tetragonal CrTiNbN3 (I4mm) / r2SCAN (remark: not the ground state; doubtful) / orbital magnetic moment of the most magnetic element: -0.022 Bohr magnetons
tetragonal YMnFeGe2 (I-4m2) / r2SCAN (remark: doubtful) / orbital magnetic moment of the most magnetic element: 0.013 Bohr magnetons
hexagonal FeCo4Pd (P6/mmm) / rVV10 / orbital magnetic moment of the most magnetic element: 0.068 Bohr magnetons / Poisson's ratio (Voigt–Reuss–Hill average): 0.338 / longitudinal wave velocity of the polycrystalline aggregate: 5.522 km s⁻¹ / speed of sound (shear waves, polycrystal): 2.730 km s⁻¹ / θD from the mean sound velocity: 396.2 K
cubic TiCrIrZn (F-43m), -3% uniaxial strain along [001] / WC / orbital magnetic moment of the most magnetic element: 0.039 Bohr magnetons
cubic MnFe2Si (Fm-3m), +2% biaxial strain in the (001) plane / PBEsol / orbital magnetic moment of the most magnetic element: 0.017 Bohr magnetons / E_strained − E_unstrained: 3.003 meV atom⁻¹ / direction-averaged in-plane stress σip (positive for tension): 4.202 GPa
tetragonal RbMnS2 (I-4m2), on the lattice of RbMnSe2 / LDA / orbital magnetic moment of the most magnetic element: 0.009 Bohr magnetons
MoFe2Pt (I-4m2) / LDA / orbital magnetic moment of the most magnetic element: 0.059 Bohr magnetons
orthorhombic TiMnFePt (Pmmm) / PBEsol / orbital magnetic moment of the most magnetic element: 0.052 Bohr magnetons / isotropic shear modulus μ (Hill approximation): 67.89 GPa / modulus of elasticity (Hill average): 180.7 GPa / Poisson's ratio (Voigt–Reuss–Hill average): 0.331 / longitudinal wave velocity of the polycrystalline aggregate: 4.927 km s⁻¹ / speed of sound (shear waves, polycrystal): 2.477 km s⁻¹
cubic NbCoNiAl (F-43m), -0.5% biaxial strain in the (001) plane / PBEsol / orbital magnetic moment of the most magnetic element: 0.023 Bohr magnetons / E_strained − E_unstrained: 0.270 meV atom⁻¹ / direction-averaged in-plane stress σip (positive for tension): -0.580 GPa
orthorhombic TaRhCoPt (Pmmm), +0.5% uniaxial strain along [001] / PBEsol / orbital magnetic moment of the most magnetic element: 0.001 Bohr magnetons / E_strained − E_unstrained: 0.293 meV atom⁻¹ / applied uniaxial stress (σ > 0 for tension): 1.466 GPa
tetragonal MgCdCo2Ni2In2 (P-4m2), at 4 GPa / r2SCAN (remark: doubtful) / orbital magnetic moment of the most magnetic element: 0.072 Bohr magnetons
cubic MoMnFeZn (F-43m), -4.5% biaxial strain in the (001) plane / vdW-DF2 / orbital magnetic moment of the most magnetic element: 0.026 Bohr magnetons
orthorhombic HfMnCoPt (Pmmm), on the lattice of VMnCoPt / LDA / orbital magnetic moment of the most magnetic element: -0.012 Bohr magnetons
B2 NiMn (Pm-3m), +1% biaxial strain in the (001) plane / PBEsol / orbital magnetic moment of the most magnetic element: 0.010 Bohr magnetons / E_strained − E_unstrained: -0.515 meV atom⁻¹ / direction-averaged in-plane stress σip (positive for tension): 0.258 GPa
cubic VMnFeGa (F-43m), +3.6% uniaxial strain along [111] / PBEsol / orbital magnetic moment of the most magnetic element: 0.026 Bohr magnetons / E_strained − E_unstrained: 14.63 meV atom⁻¹ / applied uniaxial stress (σ > 0 for tension): 10.95 GPa
orthorhombic FeCoPtNi (Pmmm) / LDA / orbital magnetic moment of the most magnetic element: 0.086 Bohr magnetons
tetragonal CoRuAl (I4mm) / LDA / orbital magnetic moment of the most magnetic element: 0.035 Bohr magnetons
inverse Heusler Mn2CoGe / LDA / orbital magnetic moment of the most magnetic element: 0.013 Bohr magnetons
hexagonal MnRuGe (P6_3/mmc), on the lattice of MnCoGe / r2SCAN (remark: doubtful) / orbital magnetic moment of the most magnetic element: 0.013 Bohr magnetons
hexagonal BaCo2Ge (P6_3/mmc), at 6 GPa / r2SCAN (remark: doubtful) / orbital magnetic moment of the most magnetic element: 0.051 Bohr magnetons
tetragonal CrAl3 (I4/mmm), -2% uniaxial strain along [001] / r2SCAN (remark: not the ground state; doubtful) / orbital magnetic moment of the most magnetic element: -0.004 Bohr magnetons / E_strained − E_unstrained: 3.374 meV atom⁻¹ / applied uniaxial stress (σ > 0 for tension): -3.668 GPa
tetragonal Mn5Si2Al (I4/mmm) / rVV10 / orbital magnetic moment of the most magnetic element: 0.021 Bohr magnetons / Poisson's ratio (Voigt–Reuss–Hill average): 0.301 / longitudinal wave velocity of the polycrystalline aggregate: 7.187 km s⁻¹ / speed of sound (shear waves, polycrystal): 3.834 km s⁻¹ / θD from the mean sound velocity: 564.1 K
hexagonal FePdS2 (P-6m2) / PBEsol / orbital magnetic moment of the most magnetic element: 0.054 Bohr magnetons
MnCoLi2 (P4/mmm) / r2SCAN (remark: doubtful) / orbital magnetic moment of the most magnetic element: 0.006 Bohr magnetons
tetragonal VAg3 (I4/mmm) / LDA (remark: not the ground state) / orbital magnetic moment of the most magnetic element: -0.032 Bohr magnetons
tetragonal FeNi2Ga (P4/mmm), at 2.5 GPa / rVV10 / orbital magnetic moment of the most magnetic element: 0.086 Bohr magnetons
NbCo4Pt (F-43m), -1.5% biaxial strain in the (001) plane / r2SCAN (remark: doubtful) / orbital magnetic moment of the most magnetic element: 0.041 Bohr magnetons / E_strained − E_unstrained: 5.978 meV atom⁻¹ / direction-averaged in-plane stress σip (positive for tension): -5.216 GPa
MnTe (F-43m), +0.75% biaxial strain in the (111) plane / LDA / orbital magnetic moment of the most magnetic element: 0.050 Bohr magnetons / E_strained − E_unstrained: 0.675 meV atom⁻¹ / direction-averaged in-plane stress σip (positive for tension): 0.444 GPa
tetragonal MnPd2Co (I4/mmm) / LDA / orbital magnetic moment of the most magnetic element: 0.021 Bohr magnetons
cubic VCrMnGe (F-43m), -3.6% uniaxial strain along [110], other dimensions held / PBEsol (remark: doubtful) / orbital magnetic moment of the most magnetic element: 0.012 Bohr magnetons / E_strained − E_unstrained: 19.89 meV atom⁻¹ / applied uniaxial stress (σ > 0 for tension): -14.84 GPa
NbNiCo2 (P4/mmm) / SOGGA11 / orbital magnetic moment of the most magnetic element: 0.015 Bohr magnetons
hexagonal MnCo3 (P-6m2), on the lattice of WCo3 / PBEsol / orbital magnetic moment of the most magnetic element: -0.003 Bohr magnetons